Calculated properties

vdW-DF-cx predicts that WMoRuPt (Pmmm) has a density of states N(E) averaged over approximately E_F ± 0.2 eV of 0.584 states/eV per atom and a mean magnitude of the group velocity on the Fermi surface of 5.714 10⁵ m/s.
MACE-MPA-0 (machine-learned potential) gives Cs2TlTaSe4 (I-42m) a ΔH_f of -0.98 eV per atom.
r2SCAN+D3(BJ)-ATM+SOC predicts that In3Ga3As4Sb2 (P3m1) has a V/N of 27.4 A^3/atom.
r2SCAN+D3(BJ)-ATM predicts that Y2LuInO (P4/mmm) has a theoretical bandgap of 0.00 eV.
HSE06 predicts that Ag3AuTeSe (R3) ((0001)-plane biaxial strain: +1.6%, cell clamped out of plane) has a wavenumber of the lowest-lying optical phonon at the Brillouin zone centre (negative if imaginary) of 41.42 cm⁻¹.
PBEsol predicts that CaZr2TeO8 (Cmmm) (+1.5% biaxial strain in the (001) plane) (remark: without LO-TO splitting) has a highest optical phonon frequency at Γ of 742 cm⁻¹.
optB86b-vdW gives ordered Ta0.5Nb0.5Rh2Al3 (I4/mmm) a density of states N(E) averaged over approximately E_F ± 0.4 eV of 0.377 states/eV per atom and a ΔE_mix vs. P4/mmm NbRh2Al3 and P4/mmm TaRh2Al3 of 1.949 meV atom⁻¹.
r2SCAN gives ordered FeAl0.25Ga0.75Ge (I4mm) a V/N of 14.1 A^3/atom.